1. In3Bi3Se8 (R-3m), point defect Sb(Bi), on 1 of 6 sublattice sites: LDA density of states within about 0.4 eV of the Fermi level 0.247 states/eV per atom
2. Co2FeAl (Fm-3m), Ag substituting for Co, 12.5% Ag: PBEsol density of states within about 0.4 eV of the Fermi level 0.600 states/eV per atom, net spin moment of the cell 19.6 μB, largest spin moment on one atom 2.763 μB
3. TiW2NbSe8 (P-6m2), point defect Ta(W), on 1 of 8 sublattice sites: r2SCAN (remark: doubtful: the cells may differ in a second way, such as a distortion that only some of them made, so their differences needn't come from the stated change) density of states within about 0.4 eV of the Fermi level 0.386 states/eV per atom
4. Nb3Mo3SnGe (R3): WC density of states within about 0.4 eV of the Fermi level 0.487 states/eV per atom
5. LaSc5Al4 (P4/mmm), point defect Ba(La), on 1 of 4 sublattice sites: r2SCAN+SOC density of states within about 0.4 eV of the Fermi level 0.624 states/eV per atom
6. PtZn8 (I4/mmm): LDA density of states within about 0.4 eV of the Fermi level 0.273 states/eV per atom
7. TaNb2VN4 (P3m1), point defect Vac(V)^0, 32 atoms/cell: PBEsol density of states within about 0.4 eV of the Fermi level 0.313 states/eV per atom, spin polarisation near the Fermi level 16.96 %, net spin moment of the cell 1.367 μB, largest spin moment on one atom 0.366 μB
8. ScPt5Sb (P4/mmm): LDA (remark: doubtful: the average over energy may be far from the value at the Fermi level itself, and can even change the other way) density of states within about 0.4 eV of the Fermi level 0.260 states/eV per atom
9. Hf2Nb2In (I4/mmm): HISS density of states within about 0.4 eV of the Fermi level 0.692 states/eV per atom
10. Sc3BiN (R-3m): optB88-vdW density of states within about 0.4 eV of the Fermi level 0.969 states/eV per atom
11. W2TiMoS8 (Pmm2), point defect P(S) (next to 2 Mo and 1 W), on 1 of 32 sublattice sites: GFN1-xTB (tight binding) density of states within about 0.4 eV of the Fermi level 0.507 states/eV per atom
12. monoclinic NbTe2 (C2/m): PBEsol density of states within about 0.4 eV of the Fermi level 0.413 states/eV per atom
13. VPt12Pd3 (P4/mmm): PBEsol density of states within about 0.4 eV of the Fermi level 1.341 states/eV per atom
14. B20 NiSi (P213), Sn substituting for Si, 12.5% Sn: r2SCAN density of states within about 0.4 eV of the Fermi level 0.347 states/eV per atom
15. Ta2Mo2Se7Te (Pm), point defect Se(Mo)^0 (next to 5 Se and 1 Te), 24 atoms/cell: MS-PBEl density of states within about 0.4 eV of the Fermi level 0.419 states/eV per atom
16. Ni3Ag6Sb2 (C2/m): BEEF-vdW density of states within about 0.4 eV of the Fermi level 0.512 states/eV per atom
17. Mg4La2NiAu (Amm2): HSE06 density of states within about 0.4 eV of the Fermi level 0.480 states/eV per atom
18. MgPd4In3 (I4/mmm), Cd substituting for Mg, 1 in 4: N12 density of states within about 0.4 eV of the Fermi level 0.347 states/eV per atom
19. La2Ni2SbP (P-6m2), point defect Pt(Ni) (next to 3 Sb), on 1 of 8 sublattice sites: PBEsol density of states within about 0.4 eV of the Fermi level 0.569 states/eV per atom
20. Ta2V4FeIr (Pm): r2SCAN density of states within about 0.4 eV of the Fermi level 0.712 states/eV per atom, shear modulus (Hill average) 114.8 GPa, Young's modulus (Hill average) 296.9 GPa, energy of mixing from V6FeIr and Ta6FeIr in the Pm-3 structure 42.49 meV/atom, Poisson's ratio (Hill average) 0.293, longitudinal speed of sound in a polycrystal 5.744 km/s
21. Ti3TaC2 (P63/mmc), N substituting for C, 1 in 16: PBEsol density of states within about 0.4 eV of the Fermi level 0.598 states/eV per atom
22. NiAs-type AlP (P63/mmc): r2SCAN density of states within about 0.4 eV of the Fermi level 0.151 states/eV per atom
23. HfZrTaSe6, point defect V(Hf)^0 in a sheet, 36 atoms/cell: LDA density of states within about 0.4 eV of the Fermi level 0.201 states/eV per atom
24. MoPt3 (P4/mmm), Mn substituting for Mo, 1 in 9: vdW-DF-C09 density of states within about 0.4 eV of the Fermi level 0.829 states/eV per atom, spin polarisation near the Fermi level 2.21 %
25. Mg2RhAu (Fm-3m), point defect Rh(Mg)^0, 32 atoms/cell: r2SCAN+SOC density of states within about 0.4 eV of the Fermi level 0.483 states/eV per atom
26. Fe11Si5 (Pm-3m), point defect Ge(Si) (site 2 of 3), on 1 of 10 sublattice sites: LDA density of states within about 0.4 eV of the Fermi level 0.833 states/eV per atom, net spin moment of the cell 26.6 μB, largest spin moment on one atom 2.718 μB
27. Sr7Ca3 (P-1): GAM density of states within about 0.4 eV of the Fermi level 1.219 states/eV per atom
28. ScCo4Al (F-43m), Ni substituting for Co, 1 in 16: PBEsol density of states within about 0.4 eV of the Fermi level 1.193 states/eV per atom, spin polarisation near the Fermi level -39.65 %, net spin moment of the cell 11.58 μB, largest spin moment on one atom 0.920 μB
29. CoCu2Al4 (C2/m), point defect Ni(Cu), on 1 of 10 sublattice sites: HSE06 density of states within about 0.4 eV of the Fermi level 0.319 states/eV per atom
30. RuCo5Cu2 (P-6m2): WC density of states within about 0.4 eV of the Fermi level 1.004 states/eV per atom, spin polarisation near the Fermi level -35.43 %, largest spin moment on one atom 1.589 μB
31. Ti5Se4 (I4/m), point defect Li(Ti) (12-fold site), 4% Li doping: GAM density of states within about 0.4 eV of the Fermi level 0.727 states/eV per atom
32. ZrCrNi4 (F-43m), point defect Nb(Zr), on 1 of 4 sublattice sites: HSE06 (remark: not the ground state) density of states within about 0.4 eV of the Fermi level 0.446 states/eV per atom, spin polarisation near the Fermi level -10.76 %, net spin moment of the cell 25.13 μB, largest spin moment on one atom 3.858 μB